Simulation summary

Crystal  Symmetry  Theory  Energy of mixing ΔE_mix (reference states: Rb2TiBr6 and Rb2TiCl6, both in space group Fm-3m) [meV atom⁻¹]
BrCl5Rb2Ti  I4mm  MS1  2.157